First-principles data

## La3Mg2Sb3O14 (space group R-3m, No. 166)
r²SCAN results
nearest neighbours (Sb–O): 1.94 Å
nearest neighbours (Mg–O): 1.97 Å
nearest neighbours (La–O): 2.38 Å

## NaH (space group Fm-3m, No. 225)
r²SCAN results
nearest neighbours (Na–H): 2.40 Å

## WMo2Te4Se2 (space group P3m1, No. 156)
r²SCAN+rVV10 results
nearest neighbours (W–Se): 2.56 Å
nearest neighbours (Mo–Te): 2.70 Å

## MgV3O9 (space group C2/c, No. 15)
r²SCAN results
nearest neighbours (V–O): 1.63 Å
nearest neighbours (Mg–O): 2.05 Å

## Sm2Mo2O7 (space group I41/a)
r²SCAN+U results
nearest neighbours (Mo–O): 2.01 Å
nearest neighbours (Sm–O): 2.26 Å

## LiTcO4·3H2O (space group P63mc)
r²SCAN+rVV10 results
nearest neighbours (O–H): 0.97 Å
nearest neighbours (Tc–O): 1.70 Å
nearest neighbours (Li–O): 2.11 Å

## PtSeS (space group P3m1, No. 156)
r²SCAN+rVV10 results
nearest neighbours (Pt–S): 2.42 Å
nearest neighbours (Pt–Se): 2.49 Å

## SrCo4O8 (space group C2/m, No. 12)
r²SCAN+U results
nearest neighbours (Co–O): 1.87 Å
nearest neighbours (Sr–O): 2.52 Å

## NiAuF6 (space group R-3, No. 148)
r²SCAN+U results
nearest neighbours (Ni–F): 1.98 Å
nearest neighbours (Au–F): 2.02 Å

## pseudowollastonite-type BaGeO3 (space group C2/c)
r²SCAN results
nearest neighbours (Ge–O): 1.72 Å
nearest neighbours (Ba–O): 2.64 Å

## Y2CoIr3 (space group R-3m, No. 166)
r²SCAN results
nearest neighbours (Co–Ir): 2.57 Å
nearest neighbours (Y–Ir): 2.98 Å

## beta-TiBr3 (space group P63/mcm)
r²SCAN+U+rVV10 results
nearest neighbours (Ti–Br): 2.59 Å